Zr5Si2As (Fmmm), neutral interstitial Si (Si_i), relative to the pure elements, supercell of 32 atoms
functional: PBEsol
defect formation energy: 2.16 eV

K2RuBr6 (Fm-3m), Cl incorporated on the Br sublattice (Cl_Br), 1-in-24 replacement
functional: PET-OMat-S (machine-learned potential)
substitution energy: -0.43 eV

Na4LiSbO5 (Cm)
functional: SCAN
remark: doubtful: it includes the strain energy of another functional's geometry
mixing enthalpy with respect to C2/m Li5SbO5 and C2/m Na5SbO5: 36.88 meV per atom

K2PbSSe (P21/m), (010) slab, d_slab = 6.5 Å
functional: optB88-vdW
valence band maximum below the vacuum level: 3.60 eV

In2Ga5As6Sb (R3m), neutral O interstitial (O_i), relative to the pure elements, supercell of 42 atoms
functional: HSE06
remark: doubtful: it includes the strain energy of another functional's geometry
defect formation energy: -0.74 eV

YZr4Ru5 (P4/mmm), (110) slab, d_slab = 6.9 Å
functional: r²SCAN+SOC
electron work function: 4.24 eV

Ca6VS4O4 (I4/mmm)
functional: SCAN+rVV10
mean density of states in a window of roughly ±0.4 eV centred on EF: 0.185 states/eV per atom
spin polarisation in the vicinity of the Fermi level: 100 %
highest spin moment of any atom: 1.041 μ_B

Mg12AuIn3 (P4/mmm)
functional: r²SCAN
lattice constant a: 4.415 Å
cell length c: 17.53 Å

Fr3CsH4O4 (P1)
functional: PBEsol
electron band mass: 0.28 mₑ

BiRhF6 (R-3), Si incorporated on the Bi sublattice (Si_Bi), 1-in-4 replacement
functional: MS-B86bl
remark: doubtful
calculated widest gap in the density of states around EF: 0.368 eV

MnTeMoO6 (P21212), sheet, 2 layers
functional: HSE03
remark: not the ground state
calculated band gap Eg: 2.63 eV

FeCo4Ga3 (R-3m), Ni substituting for Co (8-fold site), 1 in 16
functional: PET-OMat-S (machine-learned potential)
substitution energy: 0.01 eV